Task: estimate the PBE result for an orthorhombic TiZrO4(100) slab (space group Pmn2_1) (7.8 Å thick film).
Answer: electron affinity 3.49 eV